r2SCAN+rVV10 gives amorphous Zn19Te81 oxide (remark: a learned potential made the glass) a dielectric constant (electronic part) of 4.43 and a static permittivity ε_s of 24.2.
r2SCAN+rVV10 predicts that amorphous La74Al20Zr6 oxide (remark: a learned potential made the glass) has a dielectric constant (electronic part) of 4.07 and a static permittivity ε_s of 24.6.
r2SCAN+rVV10 predicts that non-crystalline Si–Ca–O–N (27.9 at.% Si, 10.8 at.% Ca, 50.9 at.% O and 10.4 at.% N) (remark: a learned potential made the glass) has a dielectric constant (electronic part) of 2.70 and a static permittivity ε_s of 7.60.
r2SCAN+rVV10 predicts that non-crystalline Sn–Si–Zn–In–O (15.8 at.% Sn, 10.4 at.% Si, 5.4 at.% Zn, 4.3 at.% In and 64.2 at.% O) (remark: a learned potential made the glass) has a dielectric constant (electronic part) of 3.63 and a static permittivity ε_s of 12.2.
r2SCAN+rVV10 gives non-crystalline GeAsSe (atomic ratio Ge:As:Se = 38:28:34) (remark: a learned potential made the glass) a dielectric constant (electronic part) of 13.6 and a static permittivity ε_s of 20.6.
r2SCAN+rVV10 predicts that amorphous Zr93La7 oxide (remark: a learned potential made the glass) has a dielectric constant (electronic part) of 4.70 and a static permittivity ε_s of 23.7.
r2SCAN+rVV10 gives non-crystalline SiN:H (46 at.% Si, 46 at.% N and 8 at.% H, 2.984 g/cc) (remark: a learned potential made the glass) a dielectric constant (electronic part) of 5.76 and a static permittivity ε_s of 10.6.
r2SCAN+rVV10 gives non-crystalline Si–Ca–O–N (29.5 at.% Si, 13.9 at.% Ca, 23.8 at.% O and 32.8 at.% N) (remark: a learned potential made the glass) a dielectric constant (electronic part) of 3.49 and a static permittivity ε_s of 10.4.
r2SCAN+rVV10 predicts that amorphous Sn63In24Ga13 oxide (remark: a learned potential made the glass) has a dielectric constant (electronic part) of 4.25 and a static permittivity ε_s of 14.4.
r2SCAN+rVV10 gives non-crystalline Si–Al–O–N (32.9 at.% Si, 9.3 at.% Al, 13.9 at.% O and 43.9 at.% N) (remark: a learned potential made the glass) a dielectric constant (electronic part) of 3.74 and a static permittivity ε_s of 8.44.
r2SCAN+rVV10 gives non-crystalline Zn–Mg–Hf–In–O (20.6 at.% Zn, 12.5 at.% Mg, 9.4 at.% Hf, 2.2 at.% In and 55.3 at.% O) (remark: a learned potential made the glass) a dielectric constant (electronic part) of 3.78 and a static permittivity ε_s of 14.0.
r2SCAN+rVV10 gives non-crystalline Al–B–Li–Si–O (31.8 at.% Al, 4.1 at.% B, 2.9 at.% Li, 2 at.% Si and 59.3 at.% O) (remark: a learned potential made the glass) a dielectric constant (electronic part) of 2.67 and a static permittivity ε_s of 7.82.